* N absorbed interstitially just beneath the CoSi(100) surface with Co/Si termination, nitrogen overlayer of 5.1 atoms/nm² (4 per cell), most loosely bound atom at its most stable interstitial site 2.15–4.3 Å deep, others left adsorbed: RPBE on rescaled rev-vdW-DF2 geometries (remark: the same calculation in rev-vdW-DF2 missed its lab check on pure metals; reference state: metastable, as a structure with two adatoms bonded lies lower) energy relative to N on the surface 2.11 eV
* N at a subsurface interstitial site of Si-terminated ZrSi2(021), axes c < a < b, the most weakly bound atom of an adsorbed layer of 9.8 N atoms/nm² (6 per cell), with the others left on the surface, most stable site 2.58 to 5.16 Å deep: rev-vdW-DF2 (remark: this method missed its lab check on pure metals; the layer reconstructs the surface, and other reconstructions may be lower) energy relative to N on the surface 1.79 eV
* subsurface N_i below the stepped Mo(321) surface, 3 N adatoms per cell (5.4 nm⁻²), the most weakly bound one moved to its preferred subsurface site no deeper than 2.15 Å while the rest remain adsorbed: BEEF-vdW on rescaled rev-vdW-DF2 geometries (remark: the same calculation in rev-vdW-DF2 missed its lab check on pure metals) energy relative to N on the surface 1.30 eV